First-principles data

When Li2GeTe3 (Imm2) is calculated with HSE (remark: without LO-TO splitting), the top optical phonon is 334 cm-1. We ran GGA-PBEsol on BaB2SnO6 (R-3) (-1% biaxial strain in the (0001) plane) and found that its energy relative to the unstrained cell is 1.486 meV/atom and its mean in-plane stress, positive in tension is -1.841 GPa. When Mg2Bi2S4BrCl (Cm) is calculated with B3LYP+SOC (remark: without LO-TO splitting), the top optical phonon is 315 cm-1. When Hf2ZrTi6CN2 (Cm) is calculated with HSE, the density of states within about 0.4 eV of the Fermi level is 0.437 states/eV per atom and the energy of mixing from Zr3Ti6CN2 and Hf3Ti6CN2 in the C2/m structure is 0.979 meV/atom.